formula; space group; method; remark; result
paraelectric SbSI; Pnma; r2SCAN+D4 with independent particles and r2SCAN+D4's gap, where absorption reaches 1 per μm; by direct transitions alone, 0.13 eV above the indirect gap; photon energy at which absorption reaches 1 per μm 2.05 eV
trigonal Ba2CaI3Cl3; P31m; r2SCAN, of the electrons alone, at long wavelengths; -; "birefringence 0.008; refractive index 1.910"
wolframite InNbO4; -; evGW0; -; computed band gap 5.31 eV
tetragonal Zr2N; P42/mnm; r²SCAN; -; formation energy -1.38 eV per atom